TASK predicts that AgAuSnO2 (space group C2/c) has a calculated smallest direct gap of 1.721 eV.
PBEsol0 gives KLuO2 (space group P63/mmc) a calculated smallest direct gap of 5.919 eV.